First-principles data

transition-state theory with Eckart tunneling on CCSD(T)//ωB97X-D3(BJ) gives the gas-phase reaction HfCl4 + HOSiH2OSiH2OH → Hf(OSiH2OSiH2OH)Cl3 + HCl (path: direct proton transfer from the second OH; second reactant: a molecular model of a pair of neighbouring silanols; surface modeled: silica) (remark: not checked against measurements; overstated, as the saddle lies below the reactants; its basis overbinds saddles with such heavy atoms, so the barrier is probably too low) a log10 of the bimolecular rate constant in cm³/(molecule·s) at 100 °C (high-pressure limit) of -9.6, a log10 of the bimolecular rate constant in cm³/(molecule·s) at 200 °C (high-pressure limit) of -9.7, a log10 of the bimolecular rate constant in cm³/(molecule·s) at 300 °C (high-pressure limit) of -10.3 and a log10 of the bimolecular rate constant in cm³/(molecule·s) at 400 °C (high-pressure limit) of -11.0.
transition-state theory with Eckart tunneling on PW6B95-D3(BJ)//ωB97X-D3(BJ) predicts that the gas-phase protolysis WF6 + CH3OH → W(CH3O)F5 + HF (remark: the same calculation in ωB97M-V missed its lab check on rates) has a log10 of the bimolecular rate constant in cm³/(molecule·s) at 100 °C (high-pressure limit) of -21.6, a log10 of the bimolecular rate constant in cm³/(molecule·s) at 200 °C (high-pressure limit) of -20.0, a log10 of the bimolecular rate constant in cm³/(molecule·s) at 300 °C (high-pressure limit) of -18.9 and a log10 of the bimolecular rate constant in cm³/(molecule·s) at 400 °C (high-pressure limit) of -18.1.
transition-state theory with Eckart tunneling on PBE0-D3(BJ)//ωB97X-D3(BJ) gives the gas-phase reaction Hf(CH3O)(MeCp)2(CH3) + B(OH)(OSiH3)2 → Hf(OB(OSiH3)2)(CH3O)(MeCp)(CH3) + MeCpH (second reactant: a molecular model of boron's hydroxyl; surface modeled: silica; MeCpH: 1-methylcyclopentadiene) (remark: not checked against measurements; part of the path wasn't followed, so the barrier may be higher) a log10 of the bimolecular rate constant in cm³/(molecule·s) at 100 °C (high-pressure limit) of -24.9, a log10 of the bimolecular rate constant in cm³/(molecule·s) at 200 °C (high-pressure limit) of -23.3, a log10 of the bimolecular rate constant in cm³/(molecule·s) at 300 °C (high-pressure limit) of -22.2 and a log10 of the bimolecular rate constant in cm³/(molecule·s) at 400 °C (high-pressure limit) of -21.3.
transition-state theory with Eckart tunneling on ωB97M-V//ωB97X-D3(BJ) gives the reaction of SiF4 with N2H4 to form SiF3NHNH2 and HF in the gas phase (remark: this method missed its lab check on rates) a log10 of the bimolecular rate constant in cm³/(molecule·s) at 100 °C (high-pressure limit) of -27.8, a log10 of the bimolecular rate constant in cm³/(molecule·s) at 200 °C (high-pressure limit) of -24.7, a log10 of the bimolecular rate constant in cm³/(molecule·s) at 300 °C (high-pressure limit) of -22.7 and a log10 of the bimolecular rate constant in cm³/(molecule·s) at 400 °C (high-pressure limit) of -21.3.
transition-state theory with Eckart tunneling on ωB97M-V//ωB97X-D3(BJ) gives the gas-phase reaction Hf(CH3)2Cp2 + cyclo[NHSiH2NHSiH2] → Hf(NHSiH2NHSiH2CH3)(CH3)Cp2 (second reactant: a molecular model of a silazane ring of two Si; surface modeled: silicon nitride) (remark: not checked against measurements; a structure keeps a stray imaginary mode) a log10 of the bimolecular rate constant in cm³/(molecule·s) at 100 °C (high-pressure limit) of -24.5, a log10 of the bimolecular rate constant in cm³/(molecule·s) at 200 °C (high-pressure limit) of -23.0, a log10 of the bimolecular rate constant in cm³/(molecule·s) at 300 °C (high-pressure limit) of -22.0 and a log10 of the bimolecular rate constant in cm³/(molecule·s) at 400 °C (high-pressure limit) of -21.2.
transition-state theory with Eckart tunneling on PW6B95-D3(BJ)//ωB97X-D3(BJ) predicts that the bimolecular gas-phase exchange SiCl4 + AlH3 → SiHCl3 + AlH2Cl (remark: not checked against measurements) has a log10 of the bimolecular rate constant in cm³/(molecule·s) at 100 °C (high-pressure limit) of -13.6, a log10 of the bimolecular rate constant in cm³/(molecule·s) at 200 °C (high-pressure limit) of -13.5, a log10 of the bimolecular rate constant in cm³/(molecule·s) at 300 °C (high-pressure limit) of -13.4 and a log10 of the bimolecular rate constant in cm³/(molecule·s) at 400 °C (high-pressure limit) of -13.4.
transition-state theory with Eckart tunneling on ωB97M-V//ωB97X-D3(BJ) predicts that the gas-phase protolysis Rh(CH2CHCH2)3 + (CH3)2NNH2 → Rh(CH3N(CH3)NH)(CH2CHCH2)2 + CH3CHCH2 (remark: this method missed its lab check on rates) has a log10 of the bimolecular rate constant in cm³/(molecule·s) at 100 °C (high-pressure limit) of -26.6, a log10 of the bimolecular rate constant in cm³/(molecule·s) at 200 °C (high-pressure limit) of -24.6, a log10 of the bimolecular rate constant in cm³/(molecule·s) at 300 °C (high-pressure limit) of -23.2 and a log10 of the bimolecular rate constant in cm³/(molecule·s) at 400 °C (high-pressure limit) of -22.1.
transition-state theory with Eckart tunneling on ωB97M-V//ωB97X-D3(BJ) predicts that the TiBr3 + HBr abstraction channel of the gas-phase H + TiBr4 reaction (remark: not checked against measurements) has a log10 of the bimolecular rate constant in cm³/(molecule·s) at 100 °C (high-pressure limit) of -12.8, a log10 of the bimolecular rate constant in cm³/(molecule·s) at 200 °C (high-pressure limit) of -12.1, a log10 of the bimolecular rate constant in cm³/(molecule·s) at 300 °C (high-pressure limit) of -11.6 and a log10 of the bimolecular rate constant in cm³/(molecule·s) at 400 °C (high-pressure limit) of -11.3.
transition-state theory with Eckart tunneling on ωB97M-V//ωB97X-D3(BJ) gives the bimolecular gas-phase exchange MoF5 + SiH2Cl2 → MoClF4 + SiH2ClF (remark: not checked against measurements) a log10 of the bimolecular rate constant in cm³/(molecule·s) at 100 °C (high-pressure limit) of -17.3, a log10 of the bimolecular rate constant in cm³/(molecule·s) at 200 °C (high-pressure limit) of -16.8, a log10 of the bimolecular rate constant in cm³/(molecule·s) at 300 °C (high-pressure limit) of -16.5 and a log10 of the bimolecular rate constant in cm³/(molecule·s) at 400 °C (high-pressure limit) of -16.2.
transition-state theory with Eckart tunneling on PBE0-D3(BJ)//ωB97X-D3(BJ) predicts that the gas-phase protolysis Ir(acac)3 + HCl → Ir(acac)2Cl + Hacac (Hacac: acetylacetone (enol), acac: acetylacetonate) (remark: the same calculation in ωB97M-V missed its lab check on rates) has a log10 of the bimolecular rate constant in cm³/(molecule·s) at 100 °C (high-pressure limit) of -28.9, a log10 of the bimolecular rate constant in cm³/(molecule·s) at 200 °C (high-pressure limit) of -25.5, a log10 of the bimolecular rate constant in cm³/(molecule·s) at 300 °C (high-pressure limit) of -23.3 and a log10 of the bimolecular rate constant in cm³/(molecule·s) at 400 °C (high-pressure limit) of -21.7.
transition-state theory with Eckart tunneling on PW6B95-D3(BJ)//ωB97X-D3(BJ) predicts that the gas-phase reaction Ru(cyclo[CHCHCHCHN])(EtCp) + SiH(NH2)3 → RuH(cyclo[CHCHCHCHN]) + Si(NH2)3(cyclo[C(CH2CH3)CHCHCHCH]) (second reactant: a molecular model of a hydride on nitride; surface modeled: silicon nitride) (remark: not checked against measurements; in ωB97M-V at 300 °C it's limited by the products' separation, so only an upper bound; another of the model's groups binds in the highest saddle, which may lie too low) has a log10 of the bimolecular rate constant in cm³/(molecule·s) at 100 °C (high-pressure limit) of -58.3, a log10 of the bimolecular rate constant in cm³/(molecule·s) at 200 °C (high-pressure limit) of -47.7, a log10 of the bimolecular rate constant in cm³/(molecule·s) at 300 °C (high-pressure limit) of -40.7 and a log10 of the bimolecular rate constant in cm³/(molecule·s) at 400 °C (high-pressure limit) of -35.8.
transition-state theory with Eckart tunneling on r2SCAN-D4//ωB97X-D3(BJ) gives the reaction of TiBr4 with HCl to form TiBr3Cl and HBr in the gas phase (remark: the same calculation in ωB97M-V missed its lab check on rates) a log10 of the bimolecular rate constant in cm³/(molecule·s) at 100 °C (high-pressure limit) of -18.3, a log10 of the bimolecular rate constant in cm³/(molecule·s) at 200 °C (high-pressure limit) of -16.9, a log10 of the bimolecular rate constant in cm³/(molecule·s) at 300 °C (high-pressure limit) of -16.0 and a log10 of the bimolecular rate constant in cm³/(molecule·s) at 400 °C (high-pressure limit) of -15.3.